DFT results

With PET-OMat-S (machine-learned potential), we obtain for LiCa2Mg in Fm-3m, #225 a volume of 31.4 Å³ per atom.
Calculations on the (010) surface of ZnSiS3 in Cc (22.2 Å film) with DFT (PBEsol) yield a surface energy of 0.51 J/m².
With MACE-MPA-0 (machine-learned potential), we obtain for the SnSiGe2(100) surface in Pmn21, #31 (slab thickness 4.1 Å, H-passivated) a surface energy relative to the bulk and H2 molecules of 0.200 J/m².
With DFT (PBEsol), we obtain for a neutral Si vacancy in stishovite (SiO2) in P42/mnm (24-atom cell) (remark: doubtful: the moment doesn't fit the electron count, so bands are partly filled on this k-mesh) a net spin moment of the cell of 3.11 μB and a largest spin moment on one atom of 0.446 μB.
With PBE+D3(BJ), we obtain for a sheet of Sb2Se2Te in R3m, #160 (thickness of 2 layers) (remark: doubtful) an ionization potential of 5.37 eV.
Calculations on In3Ga3Te5Se in Pm, #6 with DFT (PBE) (remark: doubtful) yield an energy of mixing from InGaTe2 and InGaSe2 in the P2/m structure of 9.788 meV/atom.
Calculations on the Sn2SSe(11-20) surface in R-3m, #166 (8.4-Å-thick slab) with HSEsol yield a calculated smallest direct gap of 1.508 eV.
With DFT (PBEsol), we obtain for ScAlGa2O6 in R3, #146 a volume of 9.9 Å³ per atom.